DFT results

PBEsol predicts that YScGe2 (Amm2, #38) has a calculated electronic band gap of 0.00 eV.

HSE06 gives SrTiF6 (R-3m, #166) a crystallographic density Dx of 3.920 g/cm³, an average nearest-neighbor distance of 1.964 Å, an a of 7.207 Å, a c-axis length of 7.048 Å and an average distance from the Ti site to its 6 nearest neighbors of 1.861 Å.

PBEsol gives Ca3Al2As4 (C2/c, #15) (under biaxial strain of +1.2% in the (010) plane) a V/N of 24.1 Å3/atom.

DSH predicts that HfSSe (P21/m) has a calculated min. direct gap of 1.775 eV.

PET-MAD-S 1.6 (machine-learned potential) gives CdHg4S2Se3 (Imm2) a GH of 13.09 GPa, an isotropic Young's modulus in the Voigt–Reuss–Hill (VRH) scheme of 36.08 GPa, a Poisson's ratio from the Hill-averaged bulk and shear moduli of 0.378, a polycrystalline longitudinal sound velocity of 3.048 km s⁻¹, a transverse sound velocity vt of the polycrystalline aggregate of 1.350 km s⁻¹ and a θD^el of 149.2 K.

vdW-DF-cx gives Na2BaO2 (P-3m1, #164) a V/N of 17.2 Å3/atom.

SevenNet-0 (machine-learned potential) predicts that Sr3In2O5Se (P4/mmm, #123) (fixed Ba3In2O5Se cell) has a lowest zone-center optical phonon frequency (negative if imaginary) of -107.0 1/cm.

r2SCAN predicts that SrGaB2O6 (R-3, #148) has a density of electronic states g(E) within roughly 0.2 eV on either side of the Fermi level of 0.718 states/eV per atom.

PBEsol predicts that Be2Cd3S3Se2 (R3m, #160) has an effective mass of electrons of 0.14 mₑ.

HSE06 gives InAl3P2SbAs (Amm2, #38) (4.5 GPa) a calculated min. direct gap of 0.727 eV.

In the lab, Al2Y (Fd-3m) shows a bulk modulus of 80 GPa. PBEsol predicts that Al2Y (I4/mmm, #139) has a bulk modulus of 70 GPa.

r²SCAN+D3(BJ) predicts that BAl2PAs2 (I-4m2, #119) has a V/N of 18.8 Å3/atom.

Experimentally, unstrained Mn3Ge (D0_22, I4/mmm) has a saturation moment per atom of 0.23 μB (298 K, composition Mn3.4Ge). PBEsol+SOC predicts that Cu3Au-type Mn3Ge (under biaxial strain of +1% in the (001) plane) has a magnetic moment per atom of 1.80 μ_B/atom.

PBEsol predicts that RbK2NaBr4 (P2/m, #10) (under biaxial strain of +1.5% in the (001) plane) (remark: without LO-TO splitting) has an ω_max(Γ) of 143 1/cm.

r2SCAN predicts that Nb2MoO8 (P1, #1) (under biaxial strain of +2.4% in the (001) plane) has a low-frequency dielectric constant of 18.4.

PBEsol predicts that LiCdGaTe3 (Cm, #8) has a lowest zone-center optical phonon frequency (negative if imaginary) of 33.68 1/cm.